Simulation summary

scheelite-type silver pertechnetate, electrons in the conduction band | HSE06+SOC | Seebeck coefficient at 300 K and a carrier concentration of 1e+18 cm⁻³: -589 μV K⁻¹ | Seebeck coefficient at 300 K and a carrier concentration of 1e+19 cm⁻³: -392 μV K⁻¹ | Seebeck coefficient at 300 K and a carrier concentration of 1e+20 cm⁻³: -204 μV K⁻¹ | Seebeck coefficient at 300 K and a carrier concentration of 1e+21 cm⁻³: -53 μV K⁻¹
cubic sodium chlorate | DFT (r2SCAN) (remark: signs depend on the cell's orientation) | clamped-ion electro-optic coefficient r<sub>41</sub>: 0.23 pm/V
CaO<sub>8</sub>Si<sub>3</sub>Zn (space group P-1, No. 2), free holes | HSE06+SOC (remark: The holes are so heavy that they may hop rather than move in bands, which the calculation assumes) | Seebeck coefficient at 300 K and a carrier concentration of 1e+18 cm⁻³: 724 μV K⁻¹ | Seebeck coefficient at 300 K and a carrier concentration of 1e+19 cm⁻³: 526 μV K⁻¹ | Seebeck coefficient at 300 K and a carrier concentration of 1e+20 cm⁻³: 328 μV K⁻¹ | Seebeck coefficient at 300 K and a carrier concentration of 1e+21 cm⁻³: 138 μV K⁻¹
CsHoS<sub>4</sub>Si (space group P2<sub>1</sub>2<sub>1</sub>2<sub>1</sub>, No. 19), at 300 K | r²SCAN+rVV10 | median group velocity of heat-carrying phonons along the direction of highest thermal conductivity: 1.2 km s⁻¹ | median lifetime of the phonons responsible for heat conduction along the easiest heat-flow direction: 8.3 ps
tetragonal CuO<sub>2</sub>Sr | PBEsol+U | electronic contribution to the dielectric constant: 9.43 | vibrational part of the static dielectric constant: 7.64 | n: 3.07 | birefringence Δn: 1.454 | R (below E<sub>g</sub>): 0.259 | electronic polarizability volume: 9.18 Å³ per formula unit
AlH<sub>6</sub>La (space group R-3m, No. 166), electrons in the conduction band | HSE06+SOC | maximum power factor per unit relaxation time (PF/τ) for Seebeck magnitudes ≥ 100 μV/K at 300 K: 15 ×10¹⁰ W/(m K² s) | maximum power factor per unit relaxation time (PF/τ) for Seebeck magnitudes ≥ 100 μV/K at 600 K: 55 ×10¹⁰ W/(m K² s)
CaO<sub>6</sub>Pt<sub>3</sub> (space group Cmmm, No. 65) | DFT (r2SCAN) (remark: without LO-TO splitting) | ω<sub>max</sub>(Γ): 680 cm-1
NiSeO4·H2O (space group C2/c) | r²SCAN+U | vibrational contribution to the free energy at 50 K: 129 meV per atom | vibrational contribution to the free energy at 100 K: 128 meV per atom | vibrational contribution to the free energy at 200 K: 121 meV per atom | vibrational contribution to the free energy at 298 K: 108 meV per atom | vibrational contribution to the free energy at 600 K: 38 meV per atom | vibrational contribution to the free energy at 1000 K: -101 meV per atom